Calculated properties

compound	symmetry	case	functional	volume [Å³/atom]
tetragonal CuNiZrSi2	I-4m2	uniaxially strained by +1.2% along [100]	HISS	13.8
tetragonal GaTlLa4Mg2N2	I4/mmm	-	DFT (PBEsol)	22.6